Simulation summary

According to r2SCAN+rVV10, Ag2 Cs2 Te4 U1 in No. 12 has a site moments (U) of 2.19 μB.